According to HSE, the lithium barium bismuth telluride LiBa<sub>3</sub>BiTe<sub>2</sub> in Cmce has a computed electronic band gap of 0.82 eV.